Relaxed structures from a DFT study of Ga on Si's site near the interface of Si3N4 on the polar faces of GaN

They can include metastable forms and reference structures, such as a clean host or a free molecule. Learned potentials proposed many of the starting structures, and made any amorphous part.

A periodic cell (Ga76H21N146Si49, charge -1), relaxed in HSE06:
292
Lattice="11.4786 0 0 -0.4415 11.4701 0 -0.2932 -0.2245 23.9293" pbc="T T T"
H 7.256 10.303 0.039
N 10.149 1.229 0.462
N 0.024 6.637 0.549
N 9.186 4.402 0.693
N 7 1.962 0.839
N 6.14 4.979 0.772
N 2.164 8.856 0.845
N 10.535 9.64 0.801
N 4.302 11.082 0.782
N 1.684 0.434 0.886
N 3.866 2.708 0.861
N 0.754 3.58 0.858
N 3.057 5.771 0.905
N 8.305 7.358 0.94
N 5.264 8.075 0.909
N 7.416 10.398 1.029
Ga 8.749 2.496 1.255
Ga 9.228 10.978 1.328
Ga 0.397 1.69 1.352
Ga 5.697 3.172 1.417
Ga 10.948 4.88 1.42
Ga 4.759 6.255 1.416
Ga 1.777 7.026 1.366
Ga 10.134 7.842 1.355
Ga 0.838 10.182 1.399
Ga 6.523 0.265 1.451
Ga 3.382 0.904 1.453
Ga 2.585 4.067 1.463
Ga 7.851 5.559 1.459
Ga 3.915 9.336 1.498
Ga 6.998 8.612 1.569
N 0.352 1.743 3.345
N 8.799 2.505 3.285
N 10.964 4.836 3.349
N 10.105 7.847 3.323
N 9.218 10.937 3.314
N 6.531 0.192 3.412
N 3.477 0.945 3.414
N 5.658 3.261 3.385
N 2.571 3.997 3.417
N 7.877 5.55 3.387
N 4.818 6.315 3.394
N 1.689 7.089 3.361
N 3.909 9.361 3.422
N 0.812 10.12 3.377
N 7.002 8.61 3.476
Ga 1.681 0.453 3.981
Ga 10.092 1.238 3.997
Ga 7.014 1.994 3.958
Ga 3.903 2.732 4.03
Ga 0.801 3.51 3.997
Ga 9.211 4.268 3.987
Ga 6.105 5.029 4.025
Ga 3.024 5.803 3.975
Ga -0.053 6.601 4.022
Ga 8.351 7.333 4.021
Ga 2.121 8.859 4.026
Ga 10.528 9.646 3.983
Ga 7.455 10.426 4.013
Ga 5.228 8.081 4.063
Ga 4.343 11.155 4.061
N 7.007 1.984 5.937
N 9.214 4.274 5.942
N 3.021 5.804 5.949
N 10.526 9.645 5.946
N 1.686 0.456 5.964
N 10.092 1.221 5.965
N 3.902 2.74 5.985
N 0.807 3.51 5.959
N 6.115 5.031 5.97
N -0.067 6.582 5.972
N 8.343 7.342 5.966
N 5.226 8.094 6
N 2.129 8.873 5.978
N 7.453 10.412 5.968
N 4.342 11.156 6.008
Ga 6.559 0.207 6.603
Ga 3.444 0.963 6.623
Ga 0.38 1.73 6.624
Ga 8.762 2.49 6.589
Ga 5.673 3.24 6.593
Ga 2.576 4.022 6.598
Ga 10.979 4.787 6.594
Ga 7.884 5.551 6.569
Ga 4.782 6.296 6.601
Ga 1.712 7.082 6.596
Ga 10.102 7.876 6.607
Ga 7.003 8.623 6.582
Ga 3.893 9.369 6.617
Ga 0.808 10.15 6.622
Ga 9.215 10.91 6.616
N 8.758 2.495 8.544
N 5.666 3.234 8.546
N 10.991 4.789 8.548
N 7.879 5.563 8.507
N 1.716 7.086 8.54
N 6.996 8.625 8.527
N 6.547 0.192 8.566
N 3.445 0.963 8.58
N 0.388 1.726 8.6
N 2.576 4.017 8.56
N 4.787 6.286 8.55
N 10.108 7.902 8.558
N 3.89 9.354 8.557
N 0.814 10.145 8.595
N 9.213 10.906 8.578
Ga 9.205 4.298 9.133
Ga -0.055 6.598 9.143
Ga 8.333 7.352 9.126
Ga 5.232 8.079 9.144
Ga 10.086 1.225 9.199
Ga 6.992 1.977 9.191
Ga 3.896 2.748 9.218
Ga 0.833 3.512 9.243
Ga 6.127 5.014 9.16
Ga 3.012 5.797 9.202
Ga 2.131 8.857 9.226
Ga 7.442 10.395 9.196
Ga 4.318 11.138 9.181
Ga 1.705 0.439 9.284
Ga 10.545 9.677 9.292
N 8.343 7.372 11.039
N 10.062 1.239 11.139
N 9.199 4.336 11.056
N 6.141 4.978 11.11
N 3.003 5.801 11.147
N -0.061 6.631 11.063
N 5.244 8.043 11.079
N 4.28 11.088 11.117
N 6.992 1.958 11.158
N 3.894 2.753 11.172
N 0.829 3.526 11.238
N 2.143 8.831 11.183
N 7.428 10.391 11.166
N 1.714 0.421 11.26
N 10.552 9.738 11.325
Ga 6.475 0.155 11.725
Ga 8.773 2.561 11.702
Ga 10.961 4.864 11.659
Ga 7.871 5.618 11.72
Ga 4.797 6.246 11.707
Ga 10.089 7.891 11.739
Ga 6.997 8.581 11.708
Ga 0.353 1.709 11.85
Ga 5.665 3.211 11.779
Ga 1.673 7.05 11.823
Ga 3.929 9.276 11.754
Ga 3.485 0.958 11.863
Ga 2.605 4.05 11.929
Ga 9.127 10.998 11.876
Ga 0.928 10.102 12.021
H 3.718 1.101 13.443
H 0.22 1.516 13.392
N 6.112 0.014 13.558
N 8.949 2.945 13.551
N 10.798 5.191 13.589
N 8.085 5.764 13.632
N 5.016 6.089 13.598
N 9.991 7.805 13.633
N 6.979 8.265 13.592
N 1.393 7.131 13.742
N 4.052 8.672 13.74
N 2.949 4.277 13.802
N 9.032 -0.007 13.944
N 5.579 3.12 13.869
H -0.016 4.527 14.018
N 1.558 9.814 13.969
H 6.548 3.375 14.087
Si 9.157 4.565 14.082
H 4.262 9.602 14.131
Si 8.396 7.406 14.155
Si 5.489 7.598 14.193
Si -0.223 6.828 14.273
Si 4.555 4.637 14.36
H 0.465 2.648 14.484
Si 2.376 8.337 14.489
H 9.329 10.972 14.5
Si 5.615 1.334 14.601
Si 6.965 11.178 14.631
Si 8.851 1.714 14.722
N 0.56 3.405 15.162
N 7.271 1.371 15.292
Si 2.184 3.911 15.282
Si 0.895 10.599 15.271
N 1.522 0.805 15.523
N 9.206 4.316 15.744
N 10.674 10.646 15.692
N 3.379 2.744 15.844
N 4.661 0.466 15.905
N 10.115 1.836 15.907
N 5.686 7.645 15.898
N 8.463 7.848 15.857
N 6.588 10.167 15.926
N -0.391 6.776 16.017
N 4.719 4.826 16.08
Si 10.619 3.459 16.181
N 2.804 8.038 16.17
Si -0.098 0.799 16.316
Si 3.02 1.189 16.295
H 9.041 5.097 16.363
N 1.959 5.25 16.415
Si 7.03 8.578 16.44
Si 9.802 7.574 16.901
Si 4.377 7.929 16.904
N 1.287 10.022 16.903
Si 5.271 10.864 16.923
Si 4.554 3.335 16.987
H 6.435 2.036 17.078
Si 3.466 5.393 17.203
Si 0.495 5.74 17.166
Si -0.365 10.194 17.318
N 4.24 9.578 17.517
N 11.06 4.221 17.614
Si 2.508 9.155 17.605
N 5.704 2.343 17.721
H 6.803 6.036 17.846
N 2.599 1.398 17.926
N 10.305 8.897 17.936
N -0.169 0.301 18.023
N 9.388 6.426 18.086
N 4.079 6.699 18.098
N 6.836 0.104 18.173
N 3.551 4.018 18.203
N 7.057 8.746 18.151
H 2.203 0.627 18.449
N 0.595 6.732 18.595
H 8.708 2.167 18.734
Si 7.924 5.977 18.799
Si 2.686 2.775 18.946
Si 7.345 10.335 18.879
N 9.651 2.206 19.103
Si 10.072 3.884 19.063
Si 5.901 1.263 19.168
N 8.352 4.415 19.337
N 2.126 8.81 19.323
Si 10.318 0.661 19.448
Si 10.552 6.508 19.379
N 8.946 10.638 19.473
Si 10.1 9.287 19.639
Si 6.494 8.103 19.723
Si 4.274 6.268 19.829
N 1.319 3.157 19.879
Si 1.602 7.256 19.938
N 5.018 -0.08 19.989
N 3.826 2.28 20.117
N 10.9 4.991 20.097
N 5.427 4.892 20.196
N 2.576 5.881 20.284
N 7.491 6.841 20.251
N 9.875 7.766 20.317
N 4.893 7.905 20.275
N 6.633 9.727 20.324
N 2.216 0.216 20.374
N 6.409 2.471 20.367
Si 7.112 4.04 20.442
Si 1.124 4.679 20.607
N -0.026 9.862 20.576
Si 1.736 10.02 20.56
Si 3.769 0.711 20.783
Si 4.904 3.344 20.772
Si 4.779 9.712 20.82
Ga 1.099 1.571 21.032
H -0.389 10.688 21.079
N 10.835 0.82 21.152
N 0.681 7.365 21.545
Si 8.68 7.36 21.475
H 0.14 8.228 21.483
N 3.145 9.818 21.693
Si 7.243 10.072 21.927
N 8.308 0.257 22.211
N 7.378 4.288 22.18
N 0.758 4.847 22.323
N 8.183 8.721 22.336
N 4.553 3.603 22.435
N 9.534 6.027 22.379
N 5.523 10.111 22.422
N 4.05 0.909 22.473
Si 9.769 1.23 22.492
N 10.135 3.017 22.54
H 7.504 0.774 22.577
N 1.738 2.376 22.622
H 5.504 6.103 22.577
Si -0.181 6.24 22.639
Si 8.987 4.379 22.838
Si 5.804 4.703 22.944
Si 4.038 10.802 22.95
Si 3.426 2.395 23.057
Si 0.415 3.358 23.052
H 10.173 9.403 23.711
H 5.013 7.914 23.821
H 1.931 8.638 23.754
H 7.964 7.296 23.86

A periodic cell (Ga76H21N146Si49, net moment 1 μB), relaxed in HSE06:
292
Lattice="11.4786 0 0 -0.4415 11.4701 0 -0.2932 -0.2245 23.9293" pbc="T T T"
H 7.25 10.308 0.031
N 10.152 1.23 0.461
N 0.026 6.644 0.543
N 9.182 4.407 0.69
N 6.995 1.967 0.828
N 6.137 4.986 0.763
N 2.171 8.863 0.818
N 10.532 9.647 0.775
N 4.3 11.086 0.779
N 3.867 2.718 0.858
N 0.745 3.599 0.859
N 3.058 5.777 0.891
N 8.302 7.365 0.928
N 5.263 8.08 0.899
N 1.679 0.47 1.035
N 7.416 10.401 1.02
Ga 8.735 2.51 1.254
Ga 10.125 7.84 1.343
Ga 9.219 10.982 1.326
Ga 0.314 1.778 1.387
Ga 5.707 3.19 1.415
Ga 10.937 4.905 1.419
Ga 4.759 6.26 1.411
Ga 1.777 7.022 1.358
Ga 0.82 10.106 1.397
Ga 6.537 0.27 1.451
Ga 3.481 0.938 1.484
Ga 2.583 4.082 1.463
Ga 7.846 5.567 1.452
Ga 3.924 9.335 1.496
Ga 6.996 8.615 1.564
N 0.356 1.745 3.341
N 8.8 2.511 3.278
N 10.963 4.843 3.345
N 1.688 7.101 3.348
N 10.108 7.858 3.309
N 0.817 10.144 3.343
N 9.219 10.943 3.305
N 6.531 0.199 3.406
N 3.472 0.95 3.413
N 5.658 3.267 3.379
N 2.57 4.005 3.411
N 7.876 5.557 3.378
N 4.817 6.321 3.386
N 3.908 9.368 3.413
N 7.001 8.616 3.468
Ga 1.682 0.464 4.014
Ga 10.081 1.24 4.005
Ga 7.014 2.001 3.963
Ga 3.906 2.751 4.038
Ga 0.803 3.529 4.005
Ga 9.209 4.276 3.988
Ga 6.106 5.037 4.025
Ga 3.025 5.814 3.977
Ga -0.054 6.61 4.021
Ga 8.351 7.339 4.02
Ga 2.128 8.864 4.024
Ga 10.521 9.653 3.98
Ga 7.452 10.429 4.015
Ga 5.23 8.083 4.063
Ga 4.351 11.154 4.069
N 7.008 1.988 5.934
N 9.213 4.278 5.938
N 3.02 5.81 5.944
N 10.532 9.652 5.933
N 1.687 0.46 5.966
N 10.094 1.226 5.96
N 3.901 2.744 5.982
N 0.807 3.513 5.955
N 6.115 5.037 5.965
N -0.067 6.588 5.964
N 8.344 7.348 5.959
N 5.225 8.099 5.994
N 2.126 8.882 5.966
N 7.454 10.416 5.963
N 4.342 11.162 6.004
Ga 6.561 0.211 6.608
Ga 3.449 0.969 6.633
Ga 0.377 1.738 6.635
Ga 8.761 2.497 6.593
Ga 5.675 3.247 6.597
Ga 2.576 4.029 6.604
Ga 10.977 4.793 6.597
Ga 7.884 5.557 6.571
Ga 4.782 6.302 6.604
Ga 1.711 7.088 6.597
Ga 10.102 7.881 6.607
Ga 7.003 8.627 6.584
Ga 3.893 9.373 6.619
Ga 0.807 10.152 6.633
Ga 9.215 10.913 6.618
N 8.759 2.497 8.541
N 5.666 3.237 8.544
N 10.992 4.792 8.544
N 7.88 5.566 8.504
N 4.787 6.289 8.548
N 1.716 7.09 8.536
N 6.996 8.628 8.524
N 6.548 0.194 8.564
N 3.445 0.966 8.581
N 0.388 1.729 8.599
N 2.577 4.02 8.558
N 10.109 7.907 8.553
N 3.89 9.357 8.553
N 0.814 10.148 8.594
N 9.215 10.909 8.574
Ga 9.205 4.301 9.135
Ga -0.055 6.602 9.145
Ga 8.334 7.354 9.128
Ga 5.233 8.082 9.147
Ga 10.085 1.227 9.203
Ga 6.992 1.979 9.195
Ga 3.897 2.752 9.223
Ga 0.834 3.516 9.248
Ga 6.128 5.017 9.163
Ga 3.012 5.801 9.205
Ga 2.132 8.859 9.231
Ga 7.443 10.397 9.198
Ga 4.319 11.14 9.186
Ga 1.706 0.442 9.29
Ga 10.544 9.68 9.297
N 8.344 7.373 11.039
N 10.063 1.239 11.139
N 9.2 4.337 11.055
N 6.142 4.979 11.109
N 3.003 5.801 11.146
N -0.06 6.632 11.061
N 5.245 8.043 11.079
N 4.28 11.088 11.118
N 6.993 1.959 11.157
N 3.895 2.754 11.173
N 0.829 3.527 11.237
N 2.144 8.832 11.183
N 7.429 10.392 11.164
N 1.714 0.422 11.261
N 10.552 9.739 11.324
Ga 6.476 0.156 11.726
Ga 8.774 2.561 11.704
Ga 10.961 4.864 11.661
Ga 7.871 5.618 11.721
Ga 4.797 6.246 11.709
Ga 10.09 7.892 11.741
Ga 6.998 8.582 11.71
Ga 5.666 3.212 11.782
Ga 1.673 7.05 11.824
Ga 3.93 9.277 11.758
Ga 3.486 0.959 11.867
Ga 0.353 1.71 11.852
Ga 2.605 4.051 11.931
Ga 9.126 10.999 11.881
Ga 0.929 10.102 12.023
H 3.718 1.1 13.445
H 0.218 1.516 13.393
N 6.112 0.01 13.558
N 8.948 2.942 13.552
N 10.799 5.189 13.589
N 8.086 5.762 13.632
N 5.017 6.086 13.599
N 9.992 7.803 13.634
N 6.98 8.263 13.593
N 1.395 7.127 13.742
N 4.054 8.67 13.741
N 2.951 4.272 13.803
N 9.033 -0.011 13.943
N 5.581 3.118 13.869
H -0.015 4.525 14.017
N 1.56 9.811 13.968
H 6.55 3.372 14.088
Si 9.158 4.563 14.083
H 4.263 9.599 14.133
Si 8.397 7.403 14.155
Si 5.491 7.594 14.193
Si -0.221 6.825 14.272
Si 4.557 4.634 14.361
H 0.464 2.647 14.483
Si 2.378 8.333 14.488
H 9.329 10.969 14.499
Si 5.617 1.331 14.601
Si 6.966 11.173 14.63
Si 8.849 1.711 14.722
N 0.561 3.401 15.163
N 7.271 1.367 15.294
Si 2.185 3.905 15.282
Si 0.895 10.596 15.269
N 1.522 0.801 15.524
N 9.208 4.314 15.745
N 10.675 10.641 15.691
N 3.381 2.74 15.848
N 4.661 0.462 15.906
N 10.113 1.832 15.91
N 5.687 7.639 15.899
N 8.464 7.843 15.857
N 6.589 10.162 15.928
N -0.389 6.77 16.017
N 4.722 4.821 16.083
Si 10.62 3.455 16.18
N 2.805 8.034 16.171
Si -0.098 0.795 16.313
Si 3.021 1.183 16.295
H 9.043 5.095 16.364
N 1.962 5.243 16.418
Si 7.031 8.572 16.438
Si 9.803 7.568 16.899
Si 4.378 7.924 16.904
N 1.288 10.019 16.904
Si 5.27 10.858 16.92
Si 4.556 3.329 16.988
H 6.433 2.026 17.078
Si 3.468 5.386 17.203
Si 0.496 5.734 17.163
Si -0.365 10.187 17.314
N 4.241 9.572 17.521
N 11.061 4.213 17.617
Si 2.51 9.152 17.599
N 5.706 2.336 17.726
N 2.599 1.39 17.929
H 6.799 6.032 17.85
N 10.308 8.89 17.937
N -0.17 0.294 18.022
N 9.388 6.42 18.086
N 4.08 6.693 18.1
N 6.839 0.096 18.175
N 3.554 4.012 18.208
N 7.059 8.738 18.151
H 2.191 0.62 18.441
N 0.596 6.723 18.596
H 8.731 2.155 18.669
Si 7.924 5.973 18.798
Si 2.687 2.767 18.945
Si 7.347 10.326 18.877
N 9.645 2.199 19.108
Si 10.069 3.878 19.062
Si 5.911 1.254 19.167
N 8.351 4.41 19.339
N 2.128 8.803 19.323
Si 10.313 0.652 19.437
Si 10.552 6.5 19.375
N 8.946 10.629 19.477
Si 10.103 9.278 19.637
Si 6.494 8.095 19.719
Si 4.273 6.263 19.826
N 1.326 3.149 19.894
Si 1.605 7.249 19.931
N 5.021 -0.085 19.997
N 3.813 2.276 20.132
N 10.9 4.983 20.1
N 5.426 4.888 20.202
N 2.575 5.873 20.284
N 7.493 6.836 20.254
N 9.881 7.757 20.318
N 4.894 7.9 20.278
N 6.634 9.719 20.325
N 2.214 0.205 20.381
N 6.403 2.465 20.372
Si 7.108 4.033 20.437
Si 1.127 4.678 20.6
N -0.025 9.852 20.583
Si 1.736 10.009 20.556
Si 3.767 0.704 20.78
Si 4.899 3.339 20.768
Si 4.783 9.702 20.816
Ga 1.093 1.563 21.018
N 10.831 0.816 21.147
H -0.388 10.681 21.076
N 0.687 7.354 21.548
Si 8.684 7.356 21.47
H 0.139 8.213 21.483
N 3.146 9.809 21.698
Si 7.249 10.065 21.923
N 8.306 0.254 22.215
N 7.37 4.287 22.18
N 0.768 4.828 22.324
N 8.195 8.719 22.34
N 4.537 3.602 22.433
N 9.537 6.02 22.378
N 5.529 10.103 22.425
N 4.037 0.9 22.48
Si 9.761 1.232 22.47
N 10.125 3.012 22.541
H 7.498 0.773 22.568
H 5.489 6.107 22.57
Si -0.176 6.227 22.628
N 1.702 2.301 22.672
Si 8.977 4.381 22.833
Si 5.794 4.708 22.931
Si 4.046 10.795 22.939
Si 0.396 3.347 23.048
Si 3.425 2.391 23.052
H 1.944 8.627 23.727
H 10.146 9.395 23.686
H 7.958 7.309 23.848
H 5.013 7.919 23.81

A periodic cell (Ga76H21N146Si49, net moment 1 μB), relaxed in HSE06:
292
Lattice="11.4786 0 0 -0.4415 11.4701 0 -0.2932 -0.2245 23.9293" pbc="T T T"
H 7.255 10.303 0.034
N 10.138 1.235 0.46
N 0.013 6.649 0.558
N 9.177 4.407 0.691
N 6.989 1.966 0.828
N 6.135 4.983 0.78
N 2.157 8.863 0.845
N 10.527 9.648 0.801
N 4.294 11.089 0.777
N 1.676 0.445 0.859
N 3.852 2.715 0.861
N 0.745 3.582 0.861
N 3.049 5.779 0.898
N 8.3 7.364 0.94
N 5.257 8.079 0.909
N 7.409 10.402 1.024
Ga 8.734 2.501 1.266
Ga 9.219 10.981 1.335
Ga 0.388 1.692 1.362
Ga 5.691 3.175 1.427
Ga 10.938 4.884 1.43
Ga 4.749 6.261 1.425
Ga 1.774 7.034 1.377
Ga 10.124 7.855 1.369
Ga 0.832 10.193 1.398
Ga 6.519 0.27 1.455
Ga 3.37 0.907 1.458
Ga 2.577 4.08 1.474
Ga 7.846 5.567 1.469
Ga 3.91 9.341 1.5
Ga 6.99 8.616 1.573
N 0.348 1.746 3.345
N 8.793 2.51 3.284
N 10.1 7.853 3.329
N 9.213 10.942 3.314
N 6.527 0.196 3.411
N 3.47 0.949 3.412
N 5.653 3.264 3.387
N 2.566 4.002 3.419
N 10.959 4.84 3.352
N 7.873 5.554 3.39
N 4.813 6.318 3.397
N 1.685 7.094 3.364
N 3.905 9.366 3.421
N 0.809 10.128 3.372
N 6.997 8.614 3.477
Ga 1.677 0.457 3.991
Ga 10.087 1.241 4.002
Ga 7.009 1.996 3.966
Ga 3.897 2.735 4.035
Ga 0.797 3.513 4.003
Ga 9.206 4.271 3.994
Ga 6.1 5.033 4.03
Ga 3.02 5.808 3.985
Ga -0.058 6.606 4.028
Ga 8.347 7.338 4.029
Ga 2.116 8.866 4.029
Ga 10.526 9.653 3.989
Ga 7.45 10.429 4.018
Ga 5.224 8.085 4.067
Ga 4.338 11.159 4.064
N 7.006 1.986 5.94
N 9.212 4.276 5.945
N 10.526 9.649 5.948
N 1.685 0.459 5.967
N 10.091 1.224 5.967
N 3.9 2.743 5.986
N 0.805 3.512 5.961
N 6.114 5.034 5.973
N 3.019 5.807 5.954
N -0.069 6.584 5.974
N 8.341 7.345 5.97
N 5.224 8.096 6.001
N 2.127 8.877 5.978
N 7.452 10.414 5.97
N 4.341 11.16 6.008
Ga 6.558 0.208 6.606
Ga 3.443 0.966 6.627
Ga 0.378 1.733 6.629
Ga 8.761 2.493 6.593
Ga 5.672 3.243 6.596
Ga 2.575 4.024 6.602
Ga 10.978 4.789 6.599
Ga 7.883 5.554 6.573
Ga 4.781 6.3 6.605
Ga 1.71 7.086 6.599
Ga 10.101 7.879 6.611
Ga 7.002 8.625 6.585
Ga 3.892 9.371 6.619
Ga 0.807 10.153 6.627
Ga 9.214 10.912 6.619
N 8.76 2.495 8.547
N 5.668 3.235 8.549
N 7.882 5.564 8.511
N 1.717 7.088 8.543
N 6.998 8.625 8.53
N 6.549 0.192 8.568
N 3.446 0.964 8.583
N 0.39 1.726 8.604
N 2.578 4.018 8.562
N 10.992 4.79 8.552
N 4.789 6.287 8.553
N 10.109 7.903 8.561
N 3.892 9.355 8.559
N 0.816 10.147 8.6
N 9.216 10.907 8.581
Ga 9.206 4.298 9.136
Ga -0.053 6.599 9.146
Ga 8.336 7.352 9.13
Ga 5.235 8.081 9.144
Ga 10.088 1.226 9.201
Ga 6.995 1.977 9.192
Ga 3.898 2.749 9.217
Ga 0.835 3.513 9.244
Ga 6.13 5.015 9.159
Ga 3.013 5.799 9.201
Ga 2.134 8.858 9.227
Ga 7.445 10.395 9.194
Ga 4.32 11.139 9.18
Ga 1.708 0.441 9.288
Ga 10.547 9.677 9.292
N 8.349 7.37 11.046
N 10.068 1.239 11.143
N 9.203 4.333 11.061
N 6.146 4.979 11.11
N 3.007 5.8 11.147
N -0.057 6.63 11.067
N 5.251 8.044 11.082
N 4.283 11.087 11.118
N 6.998 1.956 11.16
N 3.899 2.754 11.173
N 0.833 3.525 11.24
N 2.147 8.83 11.187
N 7.435 10.388 11.165
N 1.722 0.424 11.271
N 10.557 9.736 11.328
Ga 6.482 0.151 11.717
Ga 8.778 2.558 11.705
Ga 10.965 4.862 11.657
Ga 7.875 5.614 11.722
Ga 4.802 6.247 11.699
Ga 10.095 7.89 11.743
Ga 7.004 8.58 11.71
Ga 5.671 3.212 11.77
Ga 1.678 7.048 11.822
Ga 3.934 9.276 11.751
Ga 3.497 0.96 11.861
Ga 0.357 1.711 11.852
Ga 2.608 4.05 11.921
Ga 9.133 10.996 11.869
Ga 0.932 10.101 12.016
H 3.775 1.114 13.449
H 0.22 1.523 13.397
N 6.114 -0.007 13.551
N 8.953 2.939 13.559
N 10.806 5.182 13.593
N 8.091 5.756 13.639
N 5.021 6.088 13.592
N 10 7.797 13.641
N 6.989 8.262 13.6
N 1.403 7.123 13.747
N 4.059 8.668 13.744
N 2.956 4.27 13.8
N 9.034 -0.012 13.946
N 5.585 3.117 13.864
H -0.006 4.519 14.013
N 1.566 9.81 13.972
H 6.554 3.367 14.084
Si 9.165 4.558 14.087
H 4.269 9.6 14.128
Si 8.404 7.396 14.156
Si 5.496 7.594 14.19
Si 4.564 4.635 14.343
Si -0.213 6.817 14.272
H 0.47 2.642 14.481
Si 2.385 8.332 14.485
H 9.33 10.962 14.496
Si 5.606 1.32 14.573
Si 6.966 11.166 14.623
Si 8.847 1.702 14.719
N 0.571 3.39 15.171
N 7.263 1.36 15.284
Si 2.193 3.902 15.275
Si 0.897 10.591 15.269
N 1.521 0.798 15.528
N 10.677 10.634 15.696
N 3.388 2.736 15.846
N 9.226 4.316 15.755
N 4.662 0.453 15.901
N 10.108 1.826 15.919
N 5.691 7.634 15.9
N 8.472 7.83 15.864
N 6.593 10.154 15.923
N -0.379 6.754 16.024
N 4.732 4.826 16.067
Si 10.629 3.445 16.181
N 2.811 8.03 16.174
Si -0.102 0.787 16.315
Si 3.029 1.175 16.278
H 9.064 5.102 16.369
N 1.971 5.23 16.427
Si 7.038 8.565 16.435
Si 9.813 7.553 16.902
Si 4.385 7.926 16.903
N 1.293 10.021 16.906
Si 5.276 10.852 16.91
H 6.433 2.004 17.028
Si 4.582 3.332 16.958
Si 3.487 5.393 17.19
Si 0.507 5.724 17.167
Si -0.36 10.181 17.317
N 4.248 9.573 17.525
N 11.081 4.177 17.64
Si 2.515 9.151 17.594
N 5.73 2.336 17.694
H 6.811 6.027 17.834
N 2.612 1.387 17.923
N 10.319 8.876 17.937
N -0.172 0.288 18.028
N 9.403 6.396 18.09
N 4.082 6.695 18.102
N 7.063 8.735 18.149
N 6.865 0.096 18.156
N 3.587 4.014 18.192
H 2.209 0.625 18.455
H 8.827 2.111 18.492
N 0.603 6.702 18.609
Si 7.924 5.979 18.796
Si 2.717 2.773 18.888
Si 7.355 10.321 18.869
Si 5.955 1.258 19.134
N 9.631 2.179 19.113
Si 10.035 3.865 19.071
N 8.341 4.413 19.349
N 2.124 8.806 19.316
Si 10.561 6.479 19.385
Si 10.311 0.638 19.452
N 8.951 10.612 19.477
Si 10.104 9.262 19.634
Si 6.488 8.109 19.721
Si 4.28 6.288 19.833
N 1.375 3.179 19.928
Si 1.602 7.264 19.936
N 5.011 -0.017 19.959
N 10.923 4.939 20.103
N 3.682 2.353 20.21
N 5.412 4.914 20.201
N 7.485 6.843 20.245
N 6.332 2.493 20.341
N 2.579 5.889 20.304
N 9.88 7.74 20.314
N 4.887 7.919 20.276
N 6.616 9.741 20.313
N 2.207 0.212 20.355
Si 7.084 4.047 20.444
Si 1.735 10.014 20.549
N -0.025 9.846 20.576
Si 1.152 4.751 20.673
Si 3.754 0.728 20.786
Si 4.858 3.382 20.779
Si 4.778 9.732 20.811
Ga 1.081 1.483 21.104
H -0.406 10.645 21.102
N 10.813 0.812 21.161
N 0.677 7.358 21.542
Si 8.674 7.36 21.471
H 0.128 8.215 21.465
N 3.148 9.844 21.669
Si 7.237 10.086 21.918
N 8.291 0.273 22.204
N 7.368 4.28 22.177
N 8.18 8.733 22.312
N 4.539 3.626 22.444
N 0.756 4.868 22.359
N 9.53 6.025 22.37
N 5.516 10.135 22.406
N 4.031 0.921 22.471
Si 9.749 1.235 22.512
N 10.13 3.023 22.533
H 7.491 0.774 22.6
N 1.726 2.409 22.595
H 5.516 6.11 22.58
Si -0.194 6.258 22.669
Si 8.975 4.38 22.842
Si 5.802 4.711 22.96
Si 4.035 10.817 22.952
Si 3.425 2.412 23.065
Si 0.391 3.368 23.063
H 10.163 9.408 23.712
H 5.005 7.911 23.821
H 1.923 8.639 23.755
H 7.959 7.296 23.86
